DFT results

## MgSc3Ir2 (space group P4/mmm), (110) surface, 8.8 Å film
HSEsol+SOC results
vacuum work function: 3.83 eV

## Ba$_{9}$Ga$_{4}$ (001) surface (space group I4/m), d$_{slab}$ = 8.4 Å
HSE06 results
vacuum work function: 2.40 eV

## ScFeC$_{2}$ (100) surface (space group P4/nmm), d$_{slab}$ = 5.0 Å
HSE06 results
remark: doubtful: the k-mesh, or the interpolation on it, may be too coarse
vacuum work function: 3.55 eV

## FeCoPI (space group Pmm2), nanosheet, 3-layer-thick film
r²SCAN results
remark: doubtful
vacuum work function: 3.02 eV

## WSe2, Sc substituting for W in a sheet, 8.33% Sc
r²SCAN results
vacuum work function: 5.28 eV

## Zr$_{2}$Ta$_{3}$Ir (10-10) surface (space group P6$_{3}$/mmc), d$_{slab}$ = 14.3 Å
PBEsol results
vacuum work function: 3.98 eV

## TaCo2Ni (space group I-4m2), (100) surface, 3.6 Å film
HSE06 results
remark: doubtful: the cells may be in different spin or electronic states, so their differences needn't come from the stated change
vacuum work function: 4.25 eV

## InSnSb (11-20) surface (space group P3m1), d$_{slab}$ = 8.6 Å
rMS-RPBEl results
vacuum work function: 4.06 eV

## MoRh2 (space group Pnma), (001) surface, 12.3 Å film
PBEsol results
vacuum work function: 4.37 eV

## BaRh$_{2}$Zn (11-20) surface (space group R3m), d$_{slab}$ = 6.6 Å
r²SCAN+SOC results
vacuum work function: 3.12 eV

## Sc4SbTe3 (space group I4/mmm), (100) surface, 14.5 Å film
r²SCAN results
vacuum work function: 3.36 eV

## ScRhPtZn (110) surface (space group F-43m), d$_{slab}$ = 4.4 Å
r²SCAN results
vacuum work function: 4.03 eV